Computed values

CoSe [No. 194], -2.4% uniaxial strain along [0001]; DFT-PBEsol (remark: without LO-TO splitting); maximum zone-center phonon frequency (no LO-TO splitting) 285 cm^-1
Y2CoAl8 [No. 123], on the lattice of Y2CoGa8; DFT (LDA); DOS within ~0.4 eV of EF 0.335 states/eV per atom
σ-Ni2P2O7; DFT-r2SCAN; maximum local spin moment 1.730 μB
HfTiMo2CN3 [P3m1], +1.2% uniaxial strain along [1-100]; DFT-PBE; calculated energy gap 0.00 eV
TaZr3Si3Ge [Pmm2]; PET-MAD-S 1.6 (machine-learned potential); formation energy from the elements -0.45 eV per atom
HfTi2Si3 [No. 65]; LAK; DOS within ~0.2 eV of EF 0.475 states/eV per atom
Ru3Fe3S8 [No. 166]; DFT-PBE; formation energy from the elements -0.30 eV per atom
Pt2GeSi [Pmc21]; DFT-PBE; volume per atom 16.2 Å³/atom